Crystal; Case; Functional; Remark; Gain ΔNs in sphere-integrated s-state occupation, referenced to the same atom in the defect-free system
amorphous multicomponent oxide with In, Ga and Zn cations in a mole ratio of 1:1:4; "Zn atom (with a share of the trapped electrons; neighbours O at 2.01, 2.02 and 2.04 Å; nearest metal Zn at 2.55 Å; 1.87 Å from the defect) at an O vacancy (charge 0; the missing O was bonded to 4 Zn; nearest metals Zn at 1.7 Å, Zn at 1.9 Å, Zn at 1.9 Å, Zn at 3.0 Å and In at 3.4 Å)"; DFT (r2SCAN); a learned potential made the glass; 0.07
amorphous InGaZnO4; "Zn atom (with a share of the trapped electrons; neighbours O at 1.97, 2.02 and 2.07 Å; nearest metal Zn at 2.38 Å; 2.65 Å from the defect) at interstitial H (charge -1; as a hydroxyl; nearest metals Zn at 2.5 Å, Ga at 2.7 Å, Zn at 2.7 Å, In at 2.8 Å and Zn at 2.8 Å)"; DFT (r2SCAN); "a learned potential made the glass; metals trap two of the electrons, and in HSE06 such forms are almost never as stable as charge +1; includes a lasting rearrangement of the glass"; 0.09
amorphous multicomponent oxide with In, Ga and Zn cations in a mole ratio of 2:3:1; "In atom (with a share of the trapped electrons; neighbours O at 2.12, 2.14, 2.17 and 2.22 Å; nearest metal Ga at 2.75 Å; 3.86 Å from the defect) at interstitial H (charge -1; as a hydroxyl; nearest metals Ga at 2.5 Å, Ga at 2.7 Å, In at 2.8 Å, In at 3.0 Å and Ga at 3.2 Å)"; DFT (r2SCAN); "a learned potential made the glass; it may ionize in a larger cell; metals trap two of the electrons, and in HSE06 such forms are almost never as stable as charge +1"; 0.09
amorphous multicomponent oxide with In, Ga and Zn cations in a mole ratio of 1:4:1; "Ga atom (with a share of the trapped electrons; neighbours O at 1.91, 1.98, 2.00 and 2.13 Å; nearest metal Ga at 2.67 Å; 1.66 Å from the defect) at an O vacancy (charge 0; the missing O was bonded to 1 In and 2 Ga; nearest metals Ga at 1.3 Å, Ga at 1.7 Å, In at 2.5 Å, Ga at 3.1 Å and Ga at 3.4 Å)"; DFT (r2SCAN); a learned potential made the glass; 0.06
amorphous multicomponent oxide with In, Ga and Zn cations in a mole ratio of 1:3:6; "In atom (with a share of the trapped electrons; neighbours O at 2.23, 2.26, 2.33 and 2.43 Å; nearest metal Zn at 2.97 Å; 3.5 Å from the defect) at interstitial H (charge -1; as a hydroxyl; nearest metals Zn at 2.5 Å, Zn at 2.6 Å, In at 2.7 Å, Ga at 3.0 Å and Zn at 3.0 Å)"; DFT (r2SCAN); "a learned potential made the glass; it may ionize in a larger cell; metals trap two of the electrons, and in HSE06 such forms are almost never as stable as charge +1; includes a lasting rearrangement of the glass"; 0.26
a-InZnO (In:Zn = 1:3); "In atom (with a share of the trapped electrons; neighbours O at 2.13, 2.24 and 2.26 Å; nearest metal Zn at 2.66 Å; 2.48 Å from the defect) at interstitial H (charge -1; as a hydroxyl; nearest metals Zn at 2.4 Å, Zn at 2.4 Å, In at 2.5 Å, In at 2.6 Å and Zn at 3.4 Å)"; DFT (r2SCAN); "a learned potential made the glass; it may ionize in a larger cell; metals trap two of the electrons, and in HSE06 such forms are almost never as stable as charge +1"; 0.22
a-GaZnO (Ga:Zn = 1:2); "Ga atom (with a share of the trapped electrons; neighbours O at 1.88, 1.89 and 1.96 Å; nearest metal Zn at 2.46 Å; 2.29 Å from the defect) at interstitial H (charge -1; as a hydroxyl; nearest metals Ga at 2.3 Å, Zn at 2.3 Å, Zn at 2.4 Å, Zn at 2.6 Å and Zn at 2.7 Å)"; DFT (r2SCAN); "a learned potential made the glass; metals trap two of the electrons, and in HSE06 such forms are almost never as stable as charge +1; includes a lasting rearrangement of the glass"; 0.12
a-GaZnO (Ga:Zn = 1:1); "Zn atom (with a share of the trapped electrons; neighbours O at 1.94, 2.08 and 2.14 Å; nearest metal Zn at 2.49 Å; 3.65 Å from the defect) at interstitial H (charge -1; as a hydroxyl; nearest metals Zn at 2.5 Å, Ga at 2.6 Å, Zn at 2.6 Å, Zn at 2.6 Å and Zn at 2.6 Å)"; DFT (r2SCAN); "a learned potential made the glass; it may ionize in a larger cell; metals trap two of the electrons, and in HSE06 such forms are almost never as stable as charge +1; includes a lasting rearrangement of the glass"; 0.06